First-principles data

Calculations on the (001) surface of YNiGe2 (space group Cmcm) (6.2 Å film) with HSE06 yield a theoretical band gap of 0.00 eV.